First-principles data

crystal, space group, method, net magnetization [μB/atom]
cerium phosphide, Pm-3m, r²SCAN, 0.00